Computed values

formula, space group, case, method, remark, result
CaPd₂As₂, I4/mmm, "neutral As antisite on the Ca site, 25-site supercell", r²SCAN, -, density of electronic states g(E) within roughly 0.4 eV on either side of the Fermi level 0.382 states/eV per atom
TiMo₆, P1̄, "neutral missing Mo atom (next to 8 Mo), 28-site supercell", PBE, -, density of electronic states g(E) within roughly 0.4 eV on either side of the Fermi level 0.768 states/eV per atom
Hf₆C₅, C2/m, "neutral missing Hf atom (site 1 of 2), 33-site supercell", r²SCAN, -, density of electronic states g(E) within roughly 0.4 eV on either side of the Fermi level 0.227 states/eV per atom
CoNiGeSi, Pmm2, "Cu dopant on a Ni site, dopant: Cu, 25%", AM05, "doubtful: the average over energy may be far from the value at the Fermi level itself, and can even change the other way", density of electronic states g(E) within roughly 0.4 eV on either side of the Fermi level 0.485 states/eV per atom
HfTiNbN₃, C2, -, PBEsol, -, density of electronic states g(E) within roughly 0.4 eV on either side of the Fermi level 0.376 states/eV per atom
TiTaSi₂, P6̄m2, "Nb dopant on a Ta site, 1 out of 9", r²SCAN, -, density of electronic states g(E) within roughly 0.4 eV on either side of the Fermi level 0.459 states/eV per atom
WP2, C2/m, "As substituting for P (8-fold site), 1 in 24", r²SCAN, -, density of electronic states g(E) within roughly 0.4 eV on either side of the Fermi level 0.296 states/eV per atom
NiAl₂, I4/mmm, -, rev-vdW-DF2, -, density of electronic states g(E) within roughly 0.4 eV on either side of the Fermi level 0.280 states/eV per atom
Ga₂NP, R3m, "neutral Li at an interstitial site, 28-site supercell", PBEsol, -, density of electronic states g(E) within roughly 0.4 eV on either side of the Fermi level 0.090 states/eV per atom
TaSnS2, P63/mmc, -, PW91, doubtful, density of electronic states g(E) within roughly 0.4 eV on either side of the Fermi level 0.252 states/eV per atom
SrHfBi₄Sb₂, P4̄m2, -, LDA, -, density of electronic states g(E) within roughly 0.4 eV on either side of the Fermi level 0.588 states/eV per atom
ZrTa₆C₇, R3̄m, -, PBEsol, -, density of electronic states g(E) within roughly 0.4 eV on either side of the Fermi level 0.295 states/eV per atom
Pt₃S₂Se₄, C2/m, "neutral Pt antisite on the S site, 27-site supercell", PBEsol, -, density of electronic states g(E) within roughly 0.4 eV on either side of the Fermi level 0.226 states/eV per atom
HfWN₂, P6̄m2, "Cl dopant on a N site, 1 out of 18", r²SCAN, -, density of electronic states g(E) within roughly 0.4 eV on either side of the Fermi level 0.239 states/eV per atom
Ti₂HfCN₂, P3̄m1, "Mo dopant on a Ti site, 1 out of 8", r²SCAN, -, density of electronic states g(E) within roughly 0.4 eV on either side of the Fermi level 0.286 states/eV per atom
zinc-blende indium bismuthide, -, "Pb dopant on an In site, 1 out of 16", r²SCAN, -, density of electronic states g(E) within roughly 0.4 eV on either side of the Fermi level 0.149 states/eV per atom
AuCu₅Sn₆, P3̄m1, -, PBE+D3(BJ), -, density of electronic states g(E) within roughly 0.4 eV on either side of the Fermi level 0.329 states/eV per atom
Hf₂Zr₃NbN₆, P2/m, "neutral O at an interstitial site, 24-site supercell", PBEsol, -, density of electronic states g(E) within roughly 0.4 eV on either side of the Fermi level 0.285 states/eV per atom
MnZn, Pm3̄m, "Ni dopant on a Mn site, dopant: Ni, 25%", LDA, -, density of electronic states g(E) within roughly 0.4 eV on either side of the Fermi level 0.642 states/eV per atom; spin polarization near EF -48.69 %; total spin moment per cell 7.953 μB; max. atomic spin moment ms 2.696 μB
TiTaC2, R-3m, -, PBE, -, density of electronic states g(E) within roughly 0.4 eV on either side of the Fermi level 0.280 states/eV per atom
HfPtSe₂Te₂, -, "Ti dopant on a Hf site in a sheet, 1 out of 6", PBEsol, doubtful, density of electronic states g(E) within roughly 0.4 eV on either side of the Fermi level 0.264 states/eV per atom
ZrPbH₃, Cmcm, -, TPSS, -, density of electronic states g(E) within roughly 0.4 eV on either side of the Fermi level 0.217 states/eV per atom
ZrTiN₂, R3̄m, "neutral missing N atom, 28-site supercell", PBEsol, -, density of electronic states g(E) within roughly 0.4 eV on either side of the Fermi level 0.391 states/eV per atom
CuHfTiSb₃, Pmm2, -, PBEsol, -, density of electronic states g(E) within roughly 0.4 eV on either side of the Fermi level 0.623 states/eV per atom